DFT results

r2SCAN with HSE06 band edges predicts that YIr2 on GaN(0001) (remark: this method failed its lab check) has an electron barrier height of 1.56 eV and a hole barrier height of 1.59 eV. r2SCAN+rVV10 predicts that ZrC(110) (rock salt type) covered by Cu(111) has a film–substrate separation of 1.72 Å.